{"compound": "cubic TiFe3C", "space_group": "Pm-3m", "system": "neutral Ti_Fe, 35-atom cell", "method": "r²SCAN", "mean outward shift of the defect site's first shell of neighbours [Å]": 0.089, "largest shift of a host atom [Å]": 0.110}
{"compound": "MoPt3Ni3", "space_group": "P63/m", "system": "neutral Ni vacancy, 28-atom cell, from the pure elements", "method": "r²SCAN", "defect formation energy [eV]": 1.2}
{"compound": "D03 Fe3Ni", "method": "GGA-PBEsol", "calculated band gap [eV]": 0.0}
{"compound": "Ru2CoCu4Al", "space_group": "R3m", "method": "DFT-LDA", "density of states within about 0.4 eV of the Fermi level [states/eV per atom]": 0.855, "spin polarisation near the Fermi level [%]": -15.58, "largest spin moment on one atom [μB]": 1.408}
{"compound": "rhombohedral Hf2CSb", "space_group": "R-3m", "method": "OFR2", "density of states within about 0.2 eV of the Fermi level [states/eV per atom]": 0.500, "mean Fermi velocity [10⁵ m/s]": 5.184}
{"compound": "alpha-CV2 (001)", "system": "7.5 Å film", "method": "HSE", "calculated band gap [eV]": 0.0, "measured": "bulk VC0.5 (alloy, orthorhombic, Pbcn): band gap 0 eV (a metal, no gap)"}
{"compound": "hexagonal BaPtZn (11-20)", "space_group": "P6_3/mmc", "system": "6.6 Å film", "method": "optPBE-vdW", "work function [eV]": 3.2}
{"compound": "orthorhombic GaTaO4 (gallium orthotantalate)", "space_group": "Pnc2", "system": "(010) facet, 11.6 Å film", "method": "HSE", "calculated smallest direct gap [eV]": 4.910}
{"compound": "monoclinic ordered Cd0.5Hg0.5S0.5Se0.5", "space_group": "Pm", "system": "Sb_Cd (site 1 of 2), 1 in 8", "method": "r²SCAN", "lattice constant a [Å]": 6.890, "lattice constant b [Å]": 4.278, "lattice constant c [Å]": 7.606, "mean distance from the doped site to its 4 nearest neighbours [Å]": 2.725, "change in volume per atom [%]": 2.192}
{"compound": "rhombohedral Ti2Pt3Cu3", "space_group": "R32", "method": "HSE12s", "density of states within about 0.2 eV of the Fermi level [states/eV per atom]": 0.298}
{"compound": "orthorhombic yttrium nickelate perovskite", "system": "Cr_Y, 1 in 8", "method": "HSE", "net spin moment of the cell [μB]": 11, "largest spin moment on one atom [μB]": 2.585}
{"compound": "cubic perovskite SrFeO3", "space_group": "Pm-3m", "method": "PBEsol+DMFT", "largest lasting moment of a d shell in the paramagnet [μB]": 3.705, "largest instantaneous moment of a d shell [μB]": 3.872}
{"compound": "monoclinic La6BiSe5 (010)", "space_group": "C2/m", "system": "19.5 Å film", "method": "GGA-PBEsol", "density of states within about 0.2 eV of the Fermi level [states/eV per atom]": 0.555}
{"compound": "ordered Hf0.5Ti0.5TaSe4", "system": "P_Se (site 1 of 8) in a sheet, 1 in 32", "method": "GGA-PBEsol", "work function [eV]": 5.1}
{"compound": "rhombohedral NiCu4Al2", "space_group": "R3m", "method": "MACE-MPA-0 (machine-learned potential)", "energy of formation [eV per atom]": -0.1}
{"compound": "rhombohedral MgCN2 (magnesium carbodiimide)", "space_group": "R-3m", "system": "(10-10) facet, 5.6 Å film", "method": "r2SCAN+rVV10", "remark": "doubtful: the cells may differ in a second way, such as a distortion that only some of them made, so their differences needn't come from the stated change", "electron affinity [eV]": 3.8}
{"compound": "orthorhombic Rb2CoNi2S4", "space_group": "Fmmm", "system": "neutral Ni_Co, 36-atom cell, from the pure elements", "method": "GGA-PBEsol", "defect formation energy [eV]": -0.3}
{"compound": "hexagonal Ca3MnGa3Ge2 (10-10)", "space_group": "P-62m", "system": "18.1 Å film", "method": "GGA-PBEsol", "net moment [μB per atom]": 0.4}
{"compound": "tetragonal Rb2TiBrCl5", "space_group": "I4mm", "method": "GGA-PBEsol", "remark": "doubtful", "hole mass (harmonic mean over directions) [m_e]": 1.116}
{"compound": "Cu8Li3Zn3", "space_group": "C2/m", "method": "HSE", "calculated band gap [eV]": 0.0}
{"compound": "hexagonal Al3N2As", "space_group": "P6_3mc", "system": "neutral V_Al (next to 1 N), 48-atom cell", "method": "HSE", "density of states within about 0.4 eV of the Fermi level [states/eV per atom]": 0.053}
{"compound": "monoclinic SnSTe", "space_group": "P2_1/c", "method": "rev-vdW-DF2", "volume [Å³ per atom]": 32}
{"compound": "rhombohedral ordered Sn0.6Ge0.1Si0.3", "space_group": "R3m", "system": "neutral V_Si (next to 3 Si and 1 Sn), 30-atom cell", "method": "TPSS", "density of states within about 0.4 eV of the Fermi level [states/eV per atom]": 0.254}
{"compound": "triclinic Ti3Rh3Pt3Cu2Pd", "space_group": "P-1", "method": "HSE", "density of states within about 0.4 eV of the Fermi level [states/eV per atom]": 0.229, "energy of mixing from TiRhPtPd and TiRhPtCu in the Pmmm structure [meV/atom]": -8.238}
{"compound": "Cu3Au-type VIr3", "system": "W_V, 1 in 8", "method": "r²SCAN", "density of states within about 0.4 eV of the Fermi level [states/eV per atom]": 0.593}
{"compound": "tetragonal Y10FeNiTe8", "space_group": "P4/m", "method": "MACE-MPA-0 (machine-learned potential)", "bulk modulus [GPa]": 55}
{"compound": "HfSi2", "system": "(0001) film, about 11 Å thick, with Nb for the outermost Hf", "method": "r²SCAN", "work function [eV]": 4.0}
{"compound": "CsMoO3", "space_group": "P21/m", "system": "(001) surface, 14.2 Å film", "method": "r²SCAN", "ionization potential [eV]": 3.2}
{"compound": "monoclinic ordered Si0.75Ge0.25S", "space_group": "Cm", "method": "HSE06+D3(BJ)", "hole mass (harmonic mean over directions) [m_e]": 0.292, "energy of mixing from SiS and GeS in the Cmc21 structure [meV/atom]": 1.078}
{"compound": "orthorhombic ordered MoS0.5Te1.5", "space_group": "Pmn2_1", "system": "2D form, 2 layers", "method": "rev-vdW-DF2", "remark": "doubtful", "ionization potential [eV]": 4.5}
{"compound": "tetragonal LaTiAlGe2", "space_group": "I-4m2", "system": "neutral Al_La, 25-atom cell, from the pure elements", "method": "rVV10", "remark": "doubtful: it includes the strain energy of another functional's geometry", "defect formation energy [eV]": 3.3}
{"compound": "trigonal NiAu2Sb6", "space_group": "P-31m", "system": "neutral Xe_i, 27-atom cell", "method": "PBEsol+DMFT", "largest lasting moment of a d shell in the paramagnet [μB]": 0.070, "largest instantaneous moment of a d shell [μB]": 0.954}